Calculated properties

Q: What does DFT-PBEsol give for Ir3YB2 (P6/mmm, #191)?
A: The bulk modulus is 267 GPa.

Task: estimate the DFT-PBEsol result for Ta2Sc4BC3 (P1, #1).
Answer: bulk modulus 138 GPa

Q: What does DFT-r2SCAN give for GaSc3O (Pmmm, #47)?
A: The bulk modulus is 99 GPa.

Q: What does DFT-PBEsol give for Al2Ga2AsSb3 (Cm, #8)?
A: The bulk modulus is 57 GPa.

Task: estimate the PET-MAD-S 1.6 (machine-learned potential) result for Li3Au4 (Immm, #71).
Answer: bulk modulus 73 GPa

Task: estimate the DFT-PBEsol result for Lu2AlGaC2 (Pm).
Answer: bulk modulus 115 GPa

Q: What does DFT-PBEsol give for Ca3Pd2Sn3 (C2/m)?
A: The bulk modulus is 51 GPa.

Task: estimate the DFT-r2SCAN result for CaHgBr2 (R-3m).
Answer: bulk modulus 9 GPa